First-principles data

## V4TiC5 [R-3m, rhombohedral]
PET-MAD-S 1.6 (machine-learned potential) results
average volume per atom: 9.2 Å^3/atom

## Ta3Ti2W3 [Immm, orthorhombic], +0.8% uniaxial strain along [001]
DFT-HSE06 results
average volume per atom: 16.9 Å^3/atom

## Co2PdNi4 [I4mm, tetragonal]
AM05 results
net magnetization: 0.89 μB/atom

## Ti2Co3Ir [R-3m, rhombohedral], +1.12% shear strain between [11-20] and [0001]
DFT (LDA) results
N(E) within ~0.2 eV of EF: 1.412 states/eV per atom

## ordered ZrS0.5Se1.25Te0.25 [P3m1, trigonal], -1% biaxial strain in the (0001) plane
r2SCAN+D3(BJ) results
out-of-plane strain normal to (0001): 0.484 %

## SrTa2O6 [C2/m, monoclinic], +1.5% biaxial strain in the (100) plane, other dimensions held
DFT-PBEsol results
electron effective mass: 1.14 mₑ

## ZrTa3C4 [C2/m], +0.8% uniaxial strain along [100]
DFT-r2SCAN results
N(E) within ~0.2 eV of EF: 0.284 states/eV per atom
elastic strain energy: 1.014 meV atom⁻¹
σ_uniaxial (tensile > 0): 3.738 GPa

## ScNaV2O7 [C2, monoclinic]
DFT-HSE06 results
ρ_calc: 3.115 g/cm³
avg. NN distance rNN: 1.786 angstrom
cell length a: 7.262 angstrom
cell parameter along the b axis: 8.718 angstrom
unit-cell parameter c: 4.876 angstrom
conventional-cell β: 103.3 degrees

## ordered Ga0.5Al0.5As0.5Sb0.5 [P2/m, monoclinic]
PET-OMAD-S (machine-learned potential) results
isotropic shear modulus μ (Hill approximation): 26.22 GPa
modulus of elasticity (Hill average): 67.23 GPa
Hill-averaged Poisson ratio: 0.282
Vickers hardness (empirical model): 3.959 GPa
polycrystalline longitudinal sound velocity: 4.323 km s⁻¹
transverse elastic wave velocity in the polycrystal: 2.382 km s⁻¹

## MnPd4 [P-1, triclinic], +0.5% uniaxial strain along [010]
DFT-r2SCAN results
average volume per atom: 15.0 Å^3/atom

## CsCrSe2 [R-3m, rhombohedral]
PET-OMat-S (machine-learned potential) results
remark: without LO-TO splitting
highest Γ-point phonon frequency: 239 cm⁻¹

## MoPt4 [I4/m, tetragonal]
PET-MAD-S 1.6 (machine-learned potential) results
formation enthalpy: -0.29 eV/atom

## BiGa2AlN4 [I-4]
DFT-r2SCAN results
hole effective mass (harmonic mean over directions): 1.194 mₑ

## Nb [Im-3m], +3.6% shear strain between [110] and [001]
DFT-HSE06 results
remark: doubtful: the k-mesh, or the interpolation on it, may be too coarse
elastic strain energy: -1.075 meV atom⁻¹
shear stress τ: -0.288 GPa

## In2Al5P5Sb2 [R3m, rhombohedral]
DFT-r2SCAN results
average volume per atom: 24.4 Å^3/atom

## BaRh2Sn [P63/mmc, hexagonal], -3% biaxial strain in the (10-10) plane
PET-MAD-S 1.6 (machine-learned potential) results
average volume per atom: 24.5 Å^3/atom